DFT results

Task: estimate the PBEsol result for Si: the Si(001) surface with 1 B, 2 Cl and 1 H added, structure a29cde.
Answer: energy relative to the initial configuration -0.91 eV